formula	space group	case	method	remark	result
Rh2Ga9	Pc	r2SCAN cell and atomic positions, with c > a > b	r2SCAN meta-GGA	-	ρ×λ figure of merit (constant mean free path, from the isotropic average of the conductivity tensor) 30.4 ×10⁻¹⁶ Ω m²
gas-phase bond cleavage in TiHCl2⁻ yielding TiHCl + Cl⁻	-	-	ωB97M-V//ωB97X-D3(BJ)	not checked against measurements	energy of dissociation at 0 K 2.89 eV
NiSi	Pnma	W atom occupying a Si lattice site (WSi), Δμ_i ≤ 0 and vacancy E_f ≥ 0 as the only bounds on the rich limits, no limits from other compounds	PBEsol on r2SCAN geometries	not checked against measurements	dissolution energy of W from bulk W (Ni-rich) 2.12 eV; dissolution energy of W from bulk W (Si-rich) 3.30 eV
TiN	Fm-3m	dissolved Mn, rich limits set by the pure elements or spontaneous vacancies, ignoring other compounds	optB86b-vdW on r2SCAN geometries	the same calculation in r2SCAN missed its lab check	Ti-rich equilibrium activation enthalpy of diffusion via V_N, with its most stable site as the zero of energy 4.27 eV; N-rich equilibrium activation enthalpy of diffusion via V_N, with its most stable site as the zero of energy 11.82 eV
amorphous InGaZnO4 generated with a cooling rate of 3 K/ps	-	O atom (bonded to 2 In, 1 Ga and 1 Zn; 2.63 Å from the defect) at an O vacancy (charge +2; the missing O was bonded to 1 In, 1 Ga and 2 Zn; nearest metals Ga at 1.9 Å, In at 2.1 Å, Zn at 2.5 Å, Zn at 2.5 Å and In at 3.7 Å)	HSE06 on r2SCAN geometries	such values missed their lab check; a learned potential made the glass; the sign means little, as η is near 1	C_Q (e²qQ/h) of ¹⁷O -3.55 MHz
the reaction Mo((CH3)3CN)2(CH3NCH2)(N(CH3)2)* → Mo((CH3)3CN)2(N(CH3)2)* + CH3NCH2* on Mo(110)	-	-	RPBE//rev-vdW-DF2	the barrier may be too low, as DFT didn't follow the whole path	transition-state energy relative to the adsorbed reactant 0.69 eV
cubic diamond (C)	-	Ca on a lattice site (CaC), defect charge -1, spin moment 1 μ_B, phonon-electron scattering not included	HSE06 (partly with r2SCAN force constants) + T-matrix and Boltzmann transport	the same calculation in r2SCAN missed its lab check on dopants that give free carriers; leaves out scattering by the defect's spin or reorientation; from a small supercell, whose images affect the defect strongly	lattice thermal conductivity (LTC) with 1 × 10^17 defects/cm^3 at T = 300 K 2580 W/(m K); lattice thermal conductivity at 300 K for a defect concentration of 1 × 10¹⁸ cm⁻³ 2370 W/(m K); phonon contribution to the thermal conductivity at 300 K with 1 × 10¹⁹ defects per cm³ 1550 W/(m K); lattice thermal conductivity κ_L (300 K, 1e20 defects/cm³) 503 W/(m K)
hydrogen-passivated Si(100)-2×1 surface with a single H on every dimer atom	-	O atom (in C2H5O; bonded to C, and to Si of the surface) of reacted MeCHO (turned into C2H5O (with H from the slab, on Si)), θ = 0.85 nm⁻²	r2SCAN ΔSCF on r2SCAN+rVV10 geometries	not checked against measurements; other products may be lower	core-level O 1s binding-energy shift (relative to O bonded to C in gaseous MeCHO) -2.22 eV; initial-state part of the O 1s shift (relative to O bonded to C in gaseous MeCHO) 0.27 eV; final-state (screening) part of the O 1s shift (relative to O bonded to C in gaseous MeCHO) -2.49 eV
gas-phase electron-impact dissociative ionization e + SiH3(OH) → SiH2(OH)⁺ + H + 2e	-	-	r2SCAN-D4//ωB97X-D3(BJ)	not checked against measurements	0 K thermochemical threshold energy 11.20 eV
surface reaction Ta(CH3O)3(NH2)(ads) → Ta(CH3OH)(CH3O)2(NH)(ads) on N-terminated ε-TaN(10-11)	-	-	harmonic transition-state theory on rev-vdW-DF2	this method missed its lab check on barriers	200 °C forward rate constant, log10(k/s⁻¹) 2.8; 300 °C forward rate constant, log10(k/s⁻¹) 4.7; 400 °C forward rate constant, log10(k/s⁻¹) 6.0; decadic logarithm of the backward rate coefficient in s⁻¹ at 300 °C 10.5
OH-terminated amorphous HfO2 (6.7 OH nm⁻²)	-	reaction O-H* + Hf(NMe2)4 → O-Hf(NMe2)3* + HNMe2 (Hf(NMe2)4 = tetrakis(dimethylamido)hafnium) at a full inhibitor layer of ethanethiol (bound by EtSH + OH* → C2H5S* + H2O; 3.3 per nm²), less one molecule per cell,, slab cell with a surface area of 1.19 nm²	HSE06-D3(BJ)//r2SCAN+rVV10	not checked against measurements; one patch of a glass that a learned potential made	energy change of reaction from isolated reactants to adsorbed products -1.91 eV
an O vacancy with added H near the interface of amorphous Al2O3 on bixbyite In2O3(001)	-	1.9 Å into the amorphous Al2O3 from interface 1	r2SCAN meta-GGA	one site in one model; includes a wider rearrangement of the stack; a lower structure may be missing; the passivant doesn't stay bonded at the defect; its depth differs with its charge; not checked against measurements	binding energy relative to an isolated H atom (positive when bound) with the Fermi level at the valence band maximum of bixbyite In2O3 5.33 eV; binding energy relative to an isolated H atom with the Fermi level at midgap of bixbyite In2O3 (positive = bound) 4.49 eV; hydrogen binding energy referenced to the isolated atom in the n-type limit (Fermi energy at the CBM of bixbyite In2O3, positive if favorable) 3.66 eV